Calculations on Gd₃RuO₇ [Cmc2₁, no. 36] with DFT-r2SCAN yield a phonon cut-off frequency ν_max of 786 cm-1, a ⟨ωph⟩ of 317 cm-1, a Debye temperature ΘD based on the mean phonon frequency ⟨ω⟩ of 609 K, a widest phononic band gap of 0 cm-1, a vibrational energy at 0 K of 59.0 meV atom⁻¹ and an isochoric specific heat capacity (298 K) of 0.321 kJ/(kg K).

With DFT-r2SCAN, we obtain for anti-K2NiF4-type Ca₄P₂O a phonon cut-off frequency ν_max of 516 cm-1, a maximum ωLO(Γ) of 504 cm-1, a ⟨ωph⟩ of 213 cm-1, a Debye temperature ΘD based on the mean phonon frequency ⟨ω⟩ of 409 K, a widest phononic band gap of 52 cm-1 and a vibrational energy at 0 K of 39.7 meV atom⁻¹.

With r²SCAN+U, we obtain for Sc₂VO₅ [P1, no. 1] a phonon cut-off frequency ν_max of 865 cm-1, a ⟨ωph⟩ of 385 cm-1, a Debye temperature ΘD based on the mean phonon frequency ⟨ω⟩ of 738 K, a widest phononic band gap of 15 cm-1, a vibrational energy at 0 K of 71.6 meV atom⁻¹ and an isochoric specific heat capacity (298 K) of 0.672 kJ/(kg K).

Calculations on juangodoyite Na₂Cu(CO₃)₂ [P2₁/c, no. 14] with DFT-r2SCAN yield a phonon cut-off frequency ν_max of 1589 cm-1, a maximum ωLO(Γ) of 1589 cm-1, a ⟨ωph⟩ of 513 cm-1, a Debye temperature ΘD based on the mean phonon frequency ⟨ω⟩ of 985 K, a widest phononic band gap of 254 cm-1 and a vibrational energy at 0 K of 95.4 meV atom⁻¹.

Calculations on NiAu₂(NH₃)₂(CN)₄ [C2/c, no. 15] with r²SCAN+rVV10 yield a phonon cut-off frequency ν_max of 3559 cm-1, a ⟨ωph⟩ of 886 cm-1, a Debye temperature ΘD based on the mean phonon frequency ⟨ω⟩ of 1699 K, a widest phononic band gap of 1198 cm-1, a vibrational energy at 0 K of 164.7 meV atom⁻¹ and an isochoric specific heat capacity (298 K) of 0.482 kJ/(kg K).

With r²SCAN+rVV10, we obtain for TlSmTe₂ [R3̄m, no. 166] a phonon cut-off frequency ν_max of 161 cm-1, a maximum ωLO(Γ) of 161 cm-1, a ⟨ωph⟩ of 81 cm-1, a Debye temperature ΘD based on the mean phonon frequency ⟨ω⟩ of 156 K, a widest phononic band gap of 0 cm-1 and a vibrational energy at 0 K of 15.1 meV atom⁻¹.

Calculations on ScO2 [C2/m] with DFT-r2SCAN yield a phonon cut-off frequency ν_max of 963 cm-1, a ⟨ωph⟩ of 403 cm-1, a Debye temperature ΘD based on the mean phonon frequency ⟨ω⟩ of 773 K, a widest phononic band gap of 257 cm-1, a vibrational energy at 0 K of 74.9 meV atom⁻¹ and an isochoric specific heat capacity (298 K) of 0.712 kJ/(kg K).

Calculations on indium monosulfide (InS) [C2/m, no. 12] with r²SCAN+rVV10 yield a phonon cut-off frequency ν_max of 316 cm-1, a ⟨ωph⟩ of 175 cm-1, a Debye temperature ΘD based on the mean phonon frequency ⟨ω⟩ of 335 K, a widest phononic band gap of 23 cm-1, a vibrational energy at 0 K of 32.5 meV atom⁻¹ and an isochoric specific heat capacity (298 K) of 0.316 kJ/(kg K).

Calculations on CrP₄O₁₂ [P1̄, no. 2] with r²SCAN+U (remark: may be too low, without LO-TO splitting) yield a phonon cut-off frequency ν_max of 1295 cm-1.

With DFT-r2SCAN, we obtain for CaMgAg [Pnma, no. 62] a phonon cut-off frequency ν_max of 224 cm-1, a ⟨ωph⟩ of 136 cm-1, a Debye temperature ΘD based on the mean phonon frequency ⟨ω⟩ of 261 K, a widest phononic band gap of 17 cm-1, a vibrational energy at 0 K of 25.3 meV atom⁻¹ and an isochoric specific heat capacity (298 K) of 0.417 kJ/(kg K).

Calculations on zirconium(IV) nitride (Zr₃N₄) [Fd3̄m, no. 227] with DFT-r2SCAN yield a phonon cut-off frequency ν_max of 785 cm-1, a ⟨ωph⟩ of 360 cm-1, a Debye temperature ΘD based on the mean phonon frequency ⟨ω⟩ of 690 K, a widest phononic band gap of 74 cm-1, a vibrational energy at 0 K of 66.9 meV atom⁻¹ and an isochoric specific heat capacity (298 K) of 0.404 kJ/(kg K).

With DFT-r2SCAN, we obtain for SrRh4Si3 [P4/mmm] a phonon cut-off frequency ν_max of 408 cm-1, a ⟨ωph⟩ of 225 cm-1, a Debye temperature ΘD based on the mean phonon frequency ⟨ω⟩ of 432 K, a widest phononic band gap of 80 cm-1, a vibrational energy at 0 K of 41.9 meV atom⁻¹ and an isochoric specific heat capacity (298 K) of 0.305 kJ/(kg K).